Compound  Symmetry  Case  Functional  Result  experimental value
V5Al3  I-4m2  (100) surface, 3.7 Å film  WC  D(E) averaged from about 0.2 eV below to about 0.2 eV above EF 1.061 states/eV per atom  -
BaFe2Si2(101) surface  #139  15.2 Å slab  GGA-PBEsol  D(E) averaged from about 0.2 eV below to about 0.2 eV above EF 0.730 states/eV per atom; spin polarisation near the Fermi level -37.26 %; maximum atom-resolved spin moment 1.693 μ_B  -
AsSc4Te3(100) surface  #139  14.2 Å slab  HSEsol  D(E) averaged from about 0.2 eV below to about 0.2 eV above EF 0.481 states/eV per atom  -
CoNi  #166  -  vdW-DF-C09  D(E) averaged from about 0.2 eV below to about 0.2 eV above EF 1.168 states/eV per atom; avg. Fermi velocity vF 2.944 10⁵ m/s; spin polarisation near the Fermi level -71.80 %; maximum atom-resolved spin moment 1.578 μ_B  CoNi (Fm-3m): ordered moment 1.8 μB (for Co, neutron diffraction)